Simulation summary

AM05 run on ZrGa8 (space group I4/mmm) (remark: doubtful: it includes the strain energy of another functional's geometry) finished: E_form = -0.11 eV per atom
PET-MAD-S 1.6 (machine-learned potential) run on CdSiP2 (space group P3m1) finished: E_form = -0.06 eV per atom; vs experimental value: CdSiP2 (I-42d): formation enthalpy = -108.8 kJ/mol, or -0.2819 eV/atom
r²SCAN run on Au2Ge2Te5 (space group P-3m1, No. 164) (remark: doubtful: it includes the strain energy of another functional's geometry) finished: E_form = -0.01 eV per atom
RPBE run on Pb2HfNbO6 (space group P4mm, No. 99) (remark: doubtful: it includes the strain energy of another functional's geometry) finished: E_form = -2.22 eV per atom
PET-MAD-S 1.6 (machine-learned potential) run on Sn2SSe (space group P4/nmm, No. 129) finished: E_form = -0.43 eV per atom
LDA run on rock-salt InN (space group Fm-3m) finished: E_form = -0.01 eV per atom; vs experimental value: InN (wurtzite, P63mc): formation enthalpy = -21 kJ/mol (298 K)
GGA-PBEsol run on MgCdZn2O4 (space group Cm) finished: E_form = -1.65 eV per atom
PET-OMat-S (machine-learned potential) run on GaAl3S6 (space group R3, No. 146) finished: E_form = -0.88 eV per atom
rVV10 run on SnGeO2 (space group P4/nmm, No. 129) finished: E_form = -1.31 eV per atom
PET-OMAD-S (machine-learned potential) run on NbSeTe (space group P3m1, No. 156) (remark: doubtful: it includes the strain energy of another functional's geometry) finished: E_form = -0.66 eV per atom
GGA-PBEsol run on NbMoCSi (space group Pmm2, No. 25) finished: E_form = -0.15 eV per atom
PET-MAD-S 1.6 (machine-learned potential) run on ScAl3B2N6 (space group Cm, No. 8) finished: E_form = -1.12 eV per atom
optB88-vdW run on W2SiGe (space group C2/m, No. 12) finished: E_form = 0.46 eV per atom
PET-MAD-S 1.6 (machine-learned potential) run on In2AsBi (space group P-4m2, No. 115) finished: E_form = 0.04 eV per atom
LDA run on In2GaAlO6 (space group Cm, No. 8) (remark: doubtful: it includes the strain energy of another functional's geometry) finished: E_form = -2.21 eV per atom
MACE-MPA-0 (machine-learned potential) run on Pt5SnSi (space group P4/mmm, No. 123) finished: E_form = -0.54 eV per atom
MS2 run on Mn3Pd3AsP2 (space group P-6, No. 174) (remark: doubtful: it includes the strain energy of another functional's geometry) finished: E_form = -0.37 eV per atom
GGA-PBEsol run on Hg3Al (space group I4/mmm, No. 139) finished: E_form = 0.09 eV per atom
revPBE run on ScGaP2O8 (space group P-4) finished: E_form = -2.34 eV per atom
GGA-PBE run on Ti2HF (space group P-4m2, No. 115) finished: E_form = -1.09 eV per atom
MACE-MPA-0 (machine-learned potential) run on Ni2AlAs (space group Pmn2_1, No. 31) finished: E_form = -0.40 eV per atom
SevenNet-0 (machine-learned potential) run on Ba2TiPbO6 (space group Amm2) finished: E_form = -2.43 eV per atom
LDA run on Ag2CdTl (space group Pmm2, No. 25) (remark: doubtful: it includes the strain energy of another functional's geometry) finished: E_form = 0.11 eV per atom
SevenNet-l3i5 (machine-learned potential) run on LiInS2 (space group P3m1) finished: E_form = -0.68 eV per atom